Computed values

We ran r2SCAN on the recoil ejection of O from the surface of initially bare TiN(100), then modified (N replaced by O: 2.8 per nm²) (O bonded to 5 Ti atoms of the slab and 0.14 Å lower than the highest atom, initial velocity along the outward normal, 0.71 nm² supercell, T = 0 K) (remark: not checked against measurements) and found that its frozen-geometry removal energy E_rem of neutral O is 8.09 eV.
We ran RPBE on r²SCAN geometries on the recoil ejection of Hf from the surface of rearranged form of bare monoclinic HfO2(001) (Hf bonded to 5 O atoms of the slab and 0.92 Å lower than the highest atom, initial velocity along the outward normal, 1.06 nm² supercell, T = 0 K) (remark: not checked against measurements) and found that its frozen-geometry removal energy E_rem of neutral Hf is 21.19 eV.
When the recoil ejection of Si(NH2) from the surface of rearranged form of amorphous Si3N4 with NH2 and NH (kick along the outward normal to the group Si(NH2) as a whole, which has 3 Si-N bonds to the surface and whose Si lies 2.25 Å below the highest atom, 1.16 nm² cell at 0 K) is calculated with RPBE on r²SCAN geometries (remark: not checked against measurements; a learned potential made the glass), the neutral Si(NH2) removal energy at frozen geometry is 11.15 eV.
We ran r²SCAN+rVV10 on r²SCAN geometries on the recoil ejection of H from the surface of clean Si(100)-p(2×2) buckled-dimer surface after addition of 0.8 HF per nm² (primary knock-on atom H, 0.07 Å deeper than the outermost atom, 1 H–Si bond to the slab, directed along the normal toward vacuum, 1.18 nm² cell, 0 K) (remark: the same calculation in r2SCAN missed its lab check on differences between elements' cohesive energies) and found that its frozen-geometry removal energy E_rem of neutral H is 3.48 eV.
When the recoil ejection of Cl from the surface of (100) face of Si0.5Ge0.5, 2×1 reconstructed and covered with one hydrogen per dimer atom, after gaining 1.6 HCl units per square nanometer (momentum imparted along the outward normal to the topmost atom, Cl, held to the surface by 1 Cl-Si bond, 1.22 nm² surface cell at 0 K) is calculated with HSE06 on r²SCAN geometries (remark: not checked against measurements), the frozen-geometry removal energy E_rem of neutral Cl is 4.14 eV.
We ran r²SCAN+rVV10 on r²SCAN geometries on the recoil ejection of O from the surface of α-quartz SiO2(0001) with 9.7 F per nm² (O bonded to 2 Si atoms of the slab and 1.87 Å lower than the highest atom, initial velocity along the outward normal, 1.44 nm² supercell, T = 0 K) (remark: not checked against measurements) and found that its frozen-geometry removal energy E_rem of neutral O is 9.58 eV.
We ran PBEsol on r²SCAN geometries on the recoil ejection of Al from the surface of bare α-Al2O3(1-102) (Al bonded to 5 O atoms of the slab and 0.41 Å lower than the highest atom, initial velocity along the outward normal, 1.22 nm² supercell, T = 0 K) (remark: not checked against measurements) and found that its frozen-geometry removal energy E_rem of neutral Al is 15.67 eV.
When the recoil ejection of Ge from the surface of bare germanium (100) with p(2×2) dimer buckling (kick along the outward normal to the Ge atom, which has 4 Ge-Ge bonds to the surface and lies 1.62 Å below the highest atom, 1.28 nm² cell at 0 K) is calculated with r2SCAN (remark: this method missed its lab check on differences between elements' cohesive energies), the frozen-geometry removal energy E_rem of neutral Ge is 6.61 eV.
We ran r2SCAN on the recoil ejection of CuCl from the surface of clean Cu(111) surface after addition of 4.6 Cl/nm² (kick along the outward normal to the group CuCl as a whole with ligands that it shared with its neighbours, which has 9 Cu-Cu and 2 Cl-Cu bonds to the surface and whose Cu lies 1.82 Å below the highest atom, 0.66 nm² cell at 0 K) (remark: this method missed its lab check on differences between elements' cohesive energies) and found that its neutral CuCl removal energy at frozen geometry is 4.84 eV.
When the recoil ejection of N from the surface of bare cubic TaN(100) (PKA: outermost N with 5 N–Ta bonds to the surface, direction: outward normal, cell: 0.77 nm², temperature: 0 K) is calculated with PBEsol on r²SCAN geometries (remark: not checked against measurements), the frozen-geometry removal energy E_rem of neutral N is 8.16 eV.
We ran RPBE on r²SCAN geometries on the recoil ejection of NH2 from the surface of amorphous Si2N2O with 1.7 NH2, 3.4 OH and 3.4 NH per nm² (whole NH2 group kicked along the outward surface normal, 1 N–Si bond to the surface, group's N atom 0.66 Å below the topmost atom, 1.18 nm² cell, 0 K) (remark: not checked against measurements; a learned potential made the glass) and found that its neutral NH2 removal energy at frozen geometry is 4.67 eV.
When the recoil ejection of Ga(OH) from the surface of rearranged form of amorphous InGaZnO4 with OH (outward momentum normal to the surface imparted to the entire Ga(OH) moiety, attached via 3 Ga–O bonds with its Ga lying 2.48 Å beneath the topmost atom, 1.16 nm² simulation cell, 0 K) is calculated with PBEsol on r²SCAN geometries (remark: not checked against measurements; a learned potential made the glass), the neutral Ga(OH) removal energy at frozen geometry is 8.54 eV.